First-principles data

pair of bare Mo(110) and, as its reference, amorphous SiO2 with 4.1 OH/nm², initial uptake of tricarbonyl(cycloheptatriene)molybdenum after the inhibitor ethanol (100 Pa; a layer with a one-molecule gap in each cell wherever it stays), partial pressure of the precursor: 10 Pa
functional: transition-state theory on r²SCAN+rVV10 (no better than guessing on published processes)
remark: this method missed its lab check on sticking probabilities; first steps on ideal surfaces, not a film's selectivity; one patch of a glass that a learned potential made; the slab has a lower form; this approach missed its lab check on selectivity; uptake on Mo(110) is rough; uptake on SiO2 may be too low
log10 of the uptake rate on Mo(110) over that on SiO2 (150 °C): -7.3